We ran LAK on r2SCAN geometries on an In atom (bonded to 5 O; 3.28 Å from the defect) at interstitial H (charge -1; as a hydroxyl; nearest metals Ga at 2.3 Å, Ga at 2.8 Å, In at 3.3 Å, In at 3.3 Å and In at 3.6 Å) in a-InGaZnO<sub>4</sub> (cooling rate 270 K/ps) (remark: such values missed their lab check, which had only other elements; a learned potential made the glass; metals trap two of the electrons, and in HSE06 such forms are almost never as stable as charge +1) and found that its QCC C_Q for In-115 is 335 MHz.